{"compound": "YRhCu2", "space_group": "I4/mmm", "method": "r2SCAN", "electron occupation of the 4d subshell per yttrium atom": 2.4, "EF-referenced center of mass of the occupied Y 4d partial DOS [eV]": -2.63, "electron occupation of the 4d subshell per rhodium atom": 8.5, "EF-referenced center of mass of the occupied Rh 4d partial DOS [eV]": -2.09, "electron occupation of the 3d subshell per copper atom": 9.7, "EF-referenced center of mass of the occupied Cu 3d partial DOS [eV]": -2.73}